| compound | space group | system | functional | remark | result |
|---|---|---|---|---|---|
| zinc-blende gallium arsenide | - | Al dopant on a Ga site (Al<sub>Ga</sub>), neutral charge state | DFT-r2SCAN | - | diagonal element of the isotropic on-site force-constant matrix of Al 10.3 eV/Å² |
| zinc-blende indium phosphide | - | interstitial Al atom (Al<sub>i</sub>), q = +3 | DFT-r2SCAN | - | diagonal element of the isotropic on-site force-constant matrix of Al 7.7 eV/Å² |
| wurtzite aluminum nitride | P6<sub>3</sub>mc | - | DFT-PBEsol | - | minimum principal value of the onsite force-constant tensor Φ<sub>ii</sub> of the aluminum atom 19.6 eV/Å²; on-site IFC of Al (intermediate axis) 21.8 eV/Å²; on-site force constant of Al along the stiffest direction 21.8 eV/Å² |
| zinc-blende gallium antimonide | F-43m | Al dopant on a Ga site (Al<sub>Ga</sub>), neutral charge state | DFT-PBEsol | the host's gap nearly or wholly closes in this functional | diagonal element of the isotropic on-site force-constant matrix of Al 8.1 eV/Å² |